At the r2SCAN meta-GGA level, the tetragonal NbTi₄N₅ (100) surface (I4/m) (t_film = 13.5 Å) (remark: doubtful: it includes the strain energy of another functional's geometry) shows an E_surf of 1.94 J/m². According to rev-vdW-DF2, a neutral S vacancy (next to 3 Sn) in SnGeSSe (Pm) (32-atom cell, from the pure elements) has a ΔEf of 2.23 eV.